[r2SCAN+rVV10] Cs₂Au₃ (Immm): density = 9.29 g/cm³, energy above competing phases = -16 meV/atom, cohesive energy = 2.91 eV/atom, states at Fermi level = 0.20 per eV per atom
[DFT-r2SCAN] Hf₅H₃ (R3̄m): formation energy = -0.29 eV per atom
[DFT-HSE06] Rb6Zn2O5 (C2/m): calculated band gap = 2.87 eV
[perturbation theory for the dielectric response (r2SCAN)] Rb₂PdSe₂ (Immm): electronic permittivity behind the polarons = 5.71
[DFT-HSE06] Li2MgH4 (I4/mmm): calculated band gap = 3.33 eV
[DFT-HSE06] Li₂Sn₂S₃ (R3̄m): volume = 21.0 Å³ per atom
[DFT-HSE06] Cs₂Sn₂BrCl₅ (Pc): calculated band gap = 3.31 eV
[DFT-PBEsol] cubic TiH₂: magnetic moment = 0.00 μB per atom
[isotropic Eliashberg theory in PBEsol] KCo₂As₂ (I4/mmm): superconducting temperature by isotropic Eliashberg theory = 0.0 K
[DFT-HSE06] ZnGaGeP3 (Cm): volume = 20.2 Å³ per atom
[DFT-r2SCAN] Ca3AuN (Pm-3m): density = 4.96 g/cm³, energy above competing phases = 34 meV/atom, cohesive energy = 3.74 eV/atom, states at Fermi level = 0.49 per eV per atom
[DFT-HSE06] CaPb₃F₈ (Pm3̄m): calculated least direct gap = 5.77 eV
[DFT-HSE06] K₂Pd(CN)₄ (I4₁/amd): formation energy = -0.12 eV per atom
[r2SCAN, for the best-conducting or the mean polarisation] YMgIn (P6̄2m): energy of the lowest plasmon for the best-conducting or the mean polarisation = 12.10 eV
[r2SCAN+rVV10] WOSCl (C2): depth of the polar well = 2.5 meV per atom, barrier to reversing the polarisation = 2.5 meV per atom
[PBEsol, fully quasi-harmonic] Zr3Ir3BeP2 (P-62m): mean linear thermal expansion at 300 K in the full quasi-harmonic approximation by PBEsol = 7.3 10⁻⁶/K
[DFT-r2SCAN] Ru3GaSiP (P212121): formation energy = -0.52 eV per atom
[DFT-r2SCAN] YPaS₂ (R3̄m): largest atomic moment = 0.48 μB, magnetisation = 0.08 T, size of the spin polarisation at Fermi level = 8 %, lead of parallel spins over the best other order = 6 meV per magnetic atom
[r2SCAN+rVV10] V₄SiSb₂ (I4/mcm): magnetic moment = 0.00 μB per atom
[DFT-r2SCAN] NaZn2ScS4 (P3m1): mean lattice thermal conductivity with one isotope of each element at 300 K by the Boltzmann equation in r2SCAN = 5.89 W/(m K), share of the heat-carrying phonons' scattering that is by four-phonon collisions at 300 K by the Boltzmann equation in r2SCAN = 9 %
[r2SCAN+rVV10] ZnC₈N₆ (Pmna): density = 2.00 g/cm³, energy above competing phases = 439 meV/atom, cohesive energy = 5.76 eV/atom
[vdW-DF-cx] TlTaS₂ (P6̄m2): volume = 21.6 Å³ per atom
[DD-r2SCANH with spin-orbit coupling] YZnAlC2 (P3m1): excess of the least direct gap over the band gap by DD-r2SCANH = 1.14 eV
[DFT-r2SCAN] Sr₅Mg₆Hg₄P₁₀ (C2/m): density-of-states mass of the electrons = 1.20 mₑ, electron mass in the lightest direction = 0.20 mₑ, electron mass in the heaviest direction = 2.02 mₑ, electrons' distance to the next band at their edge = 0.08 eV, density-of-states mass of the holes = 0.66 mₑ, hole mass in the lightest direction = 0.29 mₑ